Calculated properties

triclinic BGe₆In₈O₂₈P in P1, #1, (-2 1 2) facet by DFT (r2SCAN) (remark: may be polar) => surface energy γ 1.0 J/m^2